GW (G₀W₀@r²SCAN) predicts that CaGa2SiN4 (I-42m) has a calculated largest gap near EF of 3.228 eV and a calculated energy separation between the highest filled and lowest empty states of 3.228 eV.